First-principles data

At the LDA on PBEsol geometries level, randomly placed Co atoms on Al sites in Al (Fm-3m) (2.9 per 100 lattice sites, begun with parallel moments) shows an average local moment magnitude of 0.00 μ_B and a largest absolute magnetic moment on any atom of 0.00 μ_B.
At the r2SCAN on PBEsol geometries level, a random distribution of Ti on the Al sublattice of TiAl₃ (I4/mmm, no. 139) (D022 structure, 12.0 per 100 lattice sites, or 16% of the Al sites, begun with parallel moments) (remark: from only two cells; this functional tends to overestimate metals' moments; relaxed without spin) shows an average local moment magnitude of 0.08 μ_B and a largest absolute magnetic moment on any atom of 0.60 μ_B.
At the GGA-PBEsol level, structurally amorphous VSi₂ (melt-quenched, begun with parallel moments) (remark: not fully relaxed; a learned potential made the glass) shows a mean magnitude of the local magnetic moments of 0.00 μ_B and a maximum absolute atomic magnetic moment of 0.03 μ_B.
At the GGA-PBEsol level, a random distribution of Mn on the Ru sublattice of Ru (P6₃/mmc, no. 194) (12.0 per 100 lattice sites, begun with parallel moments) (remark: some moments ended antiparallel, which may not be the lowest order) shows an average local moment magnitude of 0.03 μ_B and a largest absolute magnetic moment on any atom of 0.54 μ_B.
According to GGA-PBEsol, a random distribution of Cr on the Mo sublattice of Mo (Im-3m, no. 229) (6.0 per 100 lattice sites, begun with parallel moments) has an average local moment magnitude of 0.00 μ_B and a largest absolute magnetic moment on any atom of 0.01 μ_B.
According to LDA on PBEsol geometries, antisite disorder in RuAl (Pm-3m) (long-range order parameter 0.91, where 1 is ordered and 0 random, begun with parallel moments) has an average local moment magnitude of 0.02 μ_B and a largest absolute magnetic moment on any atom of 1.16 μ_B.